BaYSb (space group P4/nmm)
functional: r²SCAN
calculated bandgap: 0.0 eV

CaCd2ZnSe4 (space group R3m)
functional: r²SCAN
calculated bandgap: 1.3 eV

SrCuBi (space group I41md)
functional: HISS
V/N: 28 Å^3/atom

Sr6Ir3ZnCd2 (space group Cm)
functional: MACE-MPA-0 (machine-learned potential)
bulk modulus K: 22 GPa

HfZrN2 (space group P63/mmc)
functional: LDA
calculated bandgap: 0.0 eV

GeSiS4 (space group I-4)
functional: AM05
calculated lowest direct band-gap energy E_dir: 2.635 eV

Ca4N2ClI (space group R-3m)
functional: HSE
calculated bandgap: 3.4 eV

Nb4CuAgAl6 (space group C2/m)
functional: GGA-PBEsol
lowest zone-center optical phonon frequency (negative if imaginary): 92.73 cm-1

Y3PSe2 (space group C2/m)
functional: HSE12s
V/N: 23 Å^3/atom

Li2InAlSeS3 (space group P1), biaxial ε∥ = -1.6%, (001) plane
functional: BEEF-vdW
V/N: 22 Å^3/atom

In2Te (space group R-3m), under 8 GPa
functional: GGA-PBEsol
lowest zone-center optical phonon frequency (negative if imaginary): 60.07 cm-1

Rb2MoOBr5 (space group I4mm), on the lattice of Cs2MoOBr5
functional: HSE
maximum spin magnetic moment on a single atom: 0.482 μB

RbNiBiF6 (space group P3)
functional: CHGNet 0.3.0 (machine-learned potential)
bulk modulus K: 13 GPa

CuAgAl2O4 (space group P-6m2), (1,1) superlattice
functional: PET-OMat-S (machine-learned potential)
Hill-averaged shear modulus GH: 68.94 GPa
Hill-averaged Young's modulus: 180.2 GPa
max. Γ phonon freq. (computed cell): 781.8 cm-1
Poisson's ratio (Hill): 0.307

Rh7Al (space group Fm-3m)
functional: GGA-PBEsol
bulk modulus K: 274 GPa

Rb5NaSOTe (space group P4mm)
functional: AM05
remark: doubtful
direction-averaged optical dielectric constant: 3.194
orientationally averaged refractive index in the long-wavelength limit: 1.787